Simulation summary

## zinc-blende gallium arsenide in F-43m, No. 216, Sn-on-As substitution (Sn_As), charge 0, spin 1/2, about C1 symmetry, nucleus: As with 4 Ga at 2.45 to 2.47 Å, 4.05 Å from the atom with the most spin
DFT-HSE06 results
remark: probably depends on the cell's size; sensitive to the k-mesh; the isotropic part lacks core polarization; in a test radical the isotropic part was over 25% off the all-electron value
isotropic hyperfine coupling to arsenic-75: 15.1 MHz
axial component T of the As-75 hyperfine tensor (A∥ = a_iso + 2T): 21.7 MHz